Computed values

| crystal | system | method | remark | chemical shift of the O K absorption edge onset vs. the same atom with the defect absent [eV] | ΔE_centroid (O K-edge XAS, relative to the same atom without the defect) [eV] |
|---|---|---|---|---|---|
| amorphous form of InGaZnO4 | O atom (neighbours In at 2.10 Å (which has 5 O), In at 2.12 Å (5 O), In at 2.13 Å (5 O); 2.85 Å from the defect) at an O vacancy (charge +2; the missing O was bonded to 1 In, 1 Ga and 1 Zn; nearest metals Zn at 2.3 Å, In at 2.6 Å, Ga at 2.7 Å, Zn at 3.2 Å and In at 3.4 Å) | r2SCAN with half a core hole | such values missed their lab check; a learned potential made the glass | 0.00 | 0.02 |